Simulation summary

| Compound | Symmetry | Functional | Result |
|---|---|---|---|
| YRhBi | F-43m, #216 | r²SCAN | plasma frequency ωp 4.26 eV; √⟨v_F²⟩ 4.24 ×10⁵ m/s; electrical resistivity times electron MFP 12.4 ×10⁻¹⁶ Ω m² |
| Ti4AuSbN2 | P-6m2, #187 | r²SCAN | plasma frequency ωp 3.81 eV; √⟨v_F²⟩ 2.78 ×10⁵ m/s; electrical resistivity times electron MFP 10.8 ×10⁻¹⁶ Ω m²; smallest principal plasma frequency 2.16 eV; Drude plasma energy (maximum over directions) 4.41 eV; product of resistivity and electron mean free path along the most favourable axis 8.32 ×10⁻¹⁶ Ω m² |
| Y4GePSe2 | P2/m, #10 | r²SCAN | plasma frequency ωp 3.74 eV; √⟨v_F²⟩ 7.56 ×10⁵ m/s; electrical resistivity times electron MFP 26.7 ×10⁻¹⁶ Ω m²; smallest principal plasma frequency 3.57 eV; Drude plasma energy (maximum over directions) 3.82 eV; product of resistivity and electron mean free path along the most favourable axis 25.4 ×10⁻¹⁶ Ω m² |
| La2MgAlTe5 | Cmc21, #36 | r2SCAN+rVV10 | plasma frequency ωp 1.88 eV; √⟨v_F²⟩ 4.11 ×10⁵ m/s; electrical resistivity times electron MFP 58.8 ×10⁻¹⁶ Ω m²; smallest principal plasma frequency 0.54 eV; Drude plasma energy (maximum over directions) 3.08 eV; product of resistivity and electron mean free path along the most favourable axis 22.4 ×10⁻¹⁶ Ω m² |
| Ag6ScF12 | R-3, #148 | r²SCAN | plasma frequency ωp 0.41 eV; √⟨v_F²⟩ 0.57 ×10⁵ m/s; electrical resistivity times electron MFP 179 ×10⁻¹⁶ Ω m²; smallest principal plasma frequency 0.39 eV; Drude plasma energy (maximum over directions) 0.42 eV; product of resistivity and electron mean free path along the most favourable axis 172 ×10⁻¹⁶ Ω m² |
| UFe2Si2 | I4/mmm, #139 | r²SCAN | plasma frequency ωp 3.61 eV; √⟨v_F²⟩ 4.14 ×10⁵ m/s; electrical resistivity times electron MFP 18.4 ×10⁻¹⁶ Ω m²; smallest principal plasma frequency 3.29 eV; Drude plasma energy (maximum over directions) 4.18 eV; product of resistivity and electron mean free path along the most favourable axis 14.7 ×10⁻¹⁶ Ω m² |
| BaCuP | P63/mmc, #194 | r²SCAN | plasma frequency ωp 0.67 eV; √⟨v_F²⟩ 2.33 ×10⁵ m/s; electrical resistivity times electron MFP 292 ×10⁻¹⁶ Ω m²; smallest principal plasma frequency 0.39 eV; Drude plasma energy (maximum over directions) 0.78 eV; product of resistivity and electron mean free path along the most favourable axis 236 ×10⁻¹⁶ Ω m² |
| Hf3IrSi3 | C2/m, #12 | r²SCAN | plasma frequency ωp 2.66 eV; √⟨v_F²⟩ 3.24 ×10⁵ m/s; electrical resistivity times electron MFP 25.5 ×10⁻¹⁶ Ω m²; smallest principal plasma frequency 2.41 eV; Drude plasma energy (maximum over directions) 2.96 eV; product of resistivity and electron mean free path along the most favourable axis 22.7 ×10⁻¹⁶ Ω m² |
| Zr2Ir3Al | P63/mmc, #194 | r²SCAN | plasma frequency ωp 3.64 eV; √⟨v_F²⟩ 3.54 ×10⁵ m/s; electrical resistivity times electron MFP 14.0 ×10⁻¹⁶ Ω m²; smallest principal plasma frequency 3.40 eV; Drude plasma energy (maximum over directions) 4.07 eV; product of resistivity and electron mean free path along the most favourable axis 11.6 ×10⁻¹⁶ Ω m² |
| Nb5Zn | Cmmm, #65 | r²SCAN | plasma frequency ωp 4.98 eV; √⟨v_F²⟩ 4.11 ×10⁵ m/s; electrical resistivity times electron MFP 8.87 ×10⁻¹⁶ Ω m²; smallest principal plasma frequency 4.16 eV; Drude plasma energy (maximum over directions) 6.05 eV; product of resistivity and electron mean free path along the most favourable axis 6.27 ×10⁻¹⁶ Ω m² |
| VRhGe | Pnma, #62 | r²SCAN | plasma frequency ωp 2.07 eV; √⟨v_F²⟩ 1.73 ×10⁵ m/s; electrical resistivity times electron MFP 21.2 ×10⁻¹⁶ Ω m²; smallest principal plasma frequency 1.41 eV; Drude plasma energy (maximum over directions) 2.50 eV; product of resistivity and electron mean free path along the most favourable axis 15.3 ×10⁻¹⁶ Ω m² |
| Fe2Co5 | P-1 | r²SCAN | plasma frequency ωp 7.12 eV; √⟨v_F²⟩ 5.34 ×10⁵ m/s; electrical resistivity times electron MFP 7.09 ×10⁻¹⁶ Ω m²; smallest principal plasma frequency 6.81 eV; Drude plasma energy (maximum over directions) 7.64 eV; product of resistivity and electron mean free path along the most favourable axis 5.97 ×10⁻¹⁶ Ω m² |
| Cu2Ga | Pnma, #62 | r²SCAN | plasma frequency ωp 8.27 eV; √⟨v_F²⟩ 11.7 ×10⁵ m/s; electrical resistivity times electron MFP 8.58 ×10⁻¹⁶ Ω m²; smallest principal plasma frequency 8.08 eV; Drude plasma energy (maximum over directions) 8.42 eV; product of resistivity and electron mean free path along the most favourable axis 8.33 ×10⁻¹⁶ Ω m² |
| LaHf2Co9 | R-3m, #166 | r²SCAN | plasma frequency ωp 2.70 eV; √⟨v_F²⟩ 2.07 ×10⁵ m/s; electrical resistivity times electron MFP 17.1 ×10⁻¹⁶ Ω m²; smallest principal plasma frequency 2.61 eV; Drude plasma energy (maximum over directions) 2.86 eV; product of resistivity and electron mean free path along the most favourable axis 16.1 ×10⁻¹⁶ Ω m² |
| SrSnTe3 | Pnma, #62 | r2SCAN+rVV10 | plasma frequency ωp 2.06 eV; √⟨v_F²⟩ 4.28 ×10⁵ m/s; electrical resistivity times electron MFP 52.7 ×10⁻¹⁶ Ω m²; smallest principal plasma frequency 1.20 eV; Drude plasma energy (maximum over directions) 2.97 eV; product of resistivity and electron mean free path along the most favourable axis 26.4 ×10⁻¹⁶ Ω m² |
| Hf3Ni4As4 | Pm, #6 | r²SCAN | plasma frequency ωp 1.02 eV; √⟨v_F²⟩ 2.24 ×10⁵ m/s; electrical resistivity times electron MFP 114 ×10⁻¹⁶ Ω m²; smallest principal plasma frequency 0.74 eV; Drude plasma energy (maximum over directions) 1.23 eV; product of resistivity and electron mean free path along the most favourable axis 76.4 ×10⁻¹⁶ Ω m² |
| CuMg14FeO16 | P4/mmm, #123 | r2SCAN+U | plasma frequency ωp 1.06 eV; √⟨v_F²⟩ 2.54 ×10⁵ m/s; electrical resistivity times electron MFP 135 ×10⁻¹⁶ Ω m²; smallest principal plasma frequency 0.07 eV; Drude plasma energy (maximum over directions) 1.84 eV; product of resistivity and electron mean free path along the most favourable axis 46.0 ×10⁻¹⁶ Ω m² |
| HoPdTl | P-62m, #189 | r²SCAN | plasma frequency ωp 3.60 eV; √⟨v_F²⟩ 3.71 ×10⁵ m/s; electrical resistivity times electron MFP 17.9 ×10⁻¹⁶ Ω m²; smallest principal plasma frequency 2.77 eV; Drude plasma energy (maximum over directions) 4.86 eV; product of resistivity and electron mean free path along the most favourable axis 9.72 ×10⁻¹⁶ Ω m² |
| MgRhCu2 | F-43m, #216 | r²SCAN | plasma frequency ωp 5.28 eV; √⟨v_F²⟩ 7.80 ×10⁵ m/s; electrical resistivity times electron MFP 14.0 ×10⁻¹⁶ Ω m² |
| Sr3Ni6Sb4As2 | Immm, #71 | r²SCAN | plasma frequency ωp 3.77 eV; √⟨v_F²⟩ 4.71 ×10⁵ m/s; electrical resistivity times electron MFP 17.3 ×10⁻¹⁶ Ω m²; smallest principal plasma frequency 2.60 eV; Drude plasma energy (maximum over directions) 4.51 eV; product of resistivity and electron mean free path along the most favourable axis 13.0 ×10⁻¹⁶ Ω m² |
| Ca3AcTi4O12 | Pm, #6 | r2SCAN+U | plasma frequency ωp 1.90 eV; √⟨v_F²⟩ 3.28 ×10⁵ m/s; electrical resistivity times electron MFP 45.6 ×10⁻¹⁶ Ω m²; smallest principal plasma frequency 1.66 eV; Drude plasma energy (maximum over directions) 2.03 eV; product of resistivity and electron mean free path along the most favourable axis 41.3 ×10⁻¹⁶ Ω m² |
| Cu2MnTe3 | P21/m, #11 | r2SCAN+rVV10 | plasma frequency ωp 2.86 eV; √⟨v_F²⟩ 4.45 ×10⁵ m/s; electrical resistivity times electron MFP 28.6 ×10⁻¹⁶ Ω m²; smallest principal plasma frequency 1.52 eV; Drude plasma energy (maximum over directions) 4.10 eV; product of resistivity and electron mean free path along the most favourable axis 14.9 ×10⁻¹⁶ Ω m² |
| VRuB | P-62m, #189 | r²SCAN | plasma frequency ωp 2.61 eV; √⟨v_F²⟩ 2.50 ×10⁵ m/s; electrical resistivity times electron MFP 19.7 ×10⁻¹⁶ Ω m²; smallest principal plasma frequency 2.04 eV; Drude plasma energy (maximum over directions) 3.47 eV; product of resistivity and electron mean free path along the most favourable axis 12.7 ×10⁻¹⁶ Ω m² |
| SnIr3Te5 | P2/m, #10 | r²SCAN | plasma frequency ωp 2.08 eV; √⟨v_F²⟩ 3.14 ×10⁵ m/s; electrical resistivity times electron MFP 38.1 ×10⁻¹⁶ Ω m²; smallest principal plasma frequency 1.67 eV; Drude plasma energy (maximum over directions) 2.30 eV; product of resistivity and electron mean free path along the most favourable axis 31.4 ×10⁻¹⁶ Ω m² |
| Y3CSe | C2/c, #15 | r²SCAN | plasma frequency ωp 1.58 eV; √⟨v_F²⟩ 2.44 ×10⁵ m/s; electrical resistivity times electron MFP 51.3 ×10⁻¹⁶ Ω m²; smallest principal plasma frequency 1.14 eV; Drude plasma energy (maximum over directions) 2.06 eV; product of resistivity and electron mean free path along the most favourable axis 31.6 ×10⁻¹⁶ Ω m² |
| AgPt(PO4)2 | P-1, #2 | r²SCAN | plasma frequency ωp 0.93 eV; √⟨v_F²⟩ 1.35 ×10⁵ m/s; electrical resistivity times electron MFP 83.0 ×10⁻¹⁶ Ω m²; smallest principal plasma frequency 0.45 eV; Drude plasma energy (maximum over directions) 1.37 eV; product of resistivity and electron mean free path along the most favourable axis 43.4 ×10⁻¹⁶ Ω m² |
| Y6ScPd3 | Cmc21, #36 | r²SCAN | plasma frequency ωp 1.16 eV; √⟨v_F²⟩ 1.25 ×10⁵ m/s; electrical resistivity times electron MFP 50.5 ×10⁻¹⁶ Ω m²; smallest principal plasma frequency 0.78 eV; Drude plasma energy (maximum over directions) 1.51 eV; product of resistivity and electron mean free path along the most favourable axis 32.2 ×10⁻¹⁶ Ω m² |
| Y8SnGe5 | I-4, #82 | r²SCAN | plasma frequency ωp 0.65 eV; √⟨v_F²⟩ 2.68 ×10⁵ m/s; electrical resistivity times electron MFP 440 ×10⁻¹⁶ Ω m²; smallest principal plasma frequency 0.63 eV; Drude plasma energy (maximum over directions) 0.69 eV; product of resistivity and electron mean free path along the most favourable axis 402 ×10⁻¹⁶ Ω m² |
| TaSb2 | I4/mcm | r²SCAN | plasma frequency ωp 4.25 eV; √⟨v_F²⟩ 5.02 ×10⁵ m/s; electrical resistivity times electron MFP 15.1 ×10⁻¹⁶ Ω m²; smallest principal plasma frequency 3.84 eV; Drude plasma energy (maximum over directions) 4.96 eV; product of resistivity and electron mean free path along the most favourable axis 10.9 ×10⁻¹⁶ Ω m² |
| URu6P4 | P-6m2, #187 | r²SCAN | plasma frequency ωp 2.33 eV; √⟨v_F²⟩ 2.06 ×10⁵ m/s; electrical resistivity times electron MFP 22.7 ×10⁻¹⁶ Ω m²; smallest principal plasma frequency 1.93 eV; Drude plasma energy (maximum over directions) 2.98 eV; product of resistivity and electron mean free path along the most favourable axis 15.3 ×10⁻¹⁶ Ω m² |
| ZnGaCr4S8 | F-43m, #216 | r²SCAN | plasma frequency ωp 2.29 eV; √⟨v_F²⟩ 3.20 ×10⁵ m/s; electrical resistivity times electron MFP 31.9 ×10⁻¹⁶ Ω m²; spin polarisation of the current 23 % |
| TiRuPtCu | Pmmm, #47 | r²SCAN | plasma frequency ωp 4.02 eV; √⟨v_F²⟩ 3.53 ×10⁵ m/s; electrical resistivity times electron MFP 12.2 ×10⁻¹⁶ Ω m²; smallest principal plasma frequency 3.17 eV; Drude plasma energy (maximum over directions) 4.84 eV; product of resistivity and electron mean free path along the most favourable axis 8.55 ×10⁻¹⁶ Ω m² |